Calculated properties

- clean Al(111) surface, Si atom (in SiH2; bonded to 2 H, and to 2 Al of the surface) of the adsorbed product of the step SiH3* → SiH2* + H* (earlier: SiH4 dissociates at its bond to H), adsorbed at an areal density of 0.91/nm²: PBEsol ΔSCF on r2SCAN+rVV10 geometries (remark: not checked against measurements; the product may have lower forms) XPS chemical shift of Si 2p3/2 vs. Si bonded to 4 H in SiH4(g) (adsorbate-free surface work function added) -3.99 eV
- a-Al2O3/ML-WSe2, O atom (bonded to 1 H at 0.96 Å and 1 Al at 1.76 Å with an angle of 111°; 2.9 Å from the defect's centre; 0.9 Å into the amorphous Al2O3 from the interface) at an O dangling bond (backed by one Al) (charge -1; 1.7 Å into the amorphous Al2O3 from the interface) in a stack: PBEsol ΔSCF on HSE06+D3(BJ) geometries (remark: atoms' shifts narrowly missed their lab check; one small model of the interface; includes a wider rearrangement of the stack; a bond of the stack has broken; the defect has rebonded away from its first site) XPS binding-energy shift of O 1s from the same atom's defect-free value -3.39 eV, O 1s ΔBE, initial-state part (with defect minus without, same atom) -2.91 eV, final-state contribution to the O 1s core-level shift relative to the same atom without the defect -0.48 eV
- SiI(ads) → I(ads) + Si(ads) on CoSi2(110) (Co/Si termination): r2SCAN+rVV10//rev-vdW-DF2 (remark: not checked against measurements) energy of reaction with all species adsorbed separately 0.06 eV
- α-cristobalite SiO2(101) with 4.9 Q³ silanols/nm², C atom (in C6H15O6Si; bonded to 3 H and C; one of 3 alike) of the adsorbed product of the step O-Si(OEt)3* + O3 → O-Si(OEt)2(OCHMe-OOOH)* (earlier: Si(OEt)4 binds at O-H and loses OEt as EtOH), adsorbed at an areal density of 0.61/nm²: HSE06 ΔSCF on r2SCAN+rVV10 geometries (remark: its lab check passed, but had no case like this; the product may have lower forms) C 1s core-level binding energy (CLBE, from the surface's pre-adsorption vacuum level, aligned to one measured peak) 290.76 eV